At the r²SCAN level, monoclinic RbAc₂IrO₆(O₂) (space group P2/m) shows a net magnetization of 0.00 μB/atom.

At the r2SCAN shifted to the HSE06 gap level, TlCr2V3S8 (space group Cm) shows a refractive index extrapolated to infinite wavelength of 3.15, an ε_∞ of 9.91, a refractive index at 589 nm of 3.59, a Δn (long-wavelength limit) of 0.253, a birefringence value (Δn) at λ = 589 nm of 1.260 and a direct-transition absorption onset at α = 1 × 10⁴ cm⁻¹ of 1.80 eV.

According to r2SCAN+U, monoclinic KVHSe₂O₇ (space group P2₁/m) has a largest magnetic moment from the spin density integrated over an atomic sphere of 0.72 μB.

At the r²SCAN level, CsHSO4 (space group P21/m) shows a r²SCAN energy gap without spin-orbit interaction of 6.49 eV.

According to r²SCAN, tetragonal Y₄ScAg (space group P4/mmm) has a L* (CIELAB colour) of 75, an a* coordinate in CIELAB color space of 1, a colour coordinate b* of 0.00 and a chroma C* of 1.

At the r²SCAN level, hexagonal Nb₇Fe₆B₈ (space group P6/m) shows a mean Bader basin volume V_Bader of Nb of 12.2 Å3, a mean Bader basin volume V_Bader of Fe of 11.7 Å3 and a mean Bader basin volume V_Bader of B of 9.2 Å3.

At the r²SCAN level, TiRhAs (space group Pnma) shows a mean Bader basin volume V_Bader of Ti of 10.3 Å3, a mean Bader basin volume V_Bader of Rh of 17.0 Å3 and a mean Bader basin volume V_Bader of As of 17.5 Å3.

At the r²SCAN level, tetragonal MgTi₂MnIr₂Al₂ (space group P-4m2) shows a minimum iridium–aluminum bond distance d_min of 2.66 Å, a minimum manganese–aluminum bond distance d_min of 2.66 Å, a minimum titanium–iridium bond distance d_min of 2.66 Å, a minimum titanium–manganese bond distance d_min of 2.66 Å and a minimum magnesium–titanium bond distance d_min of 2.70 Å.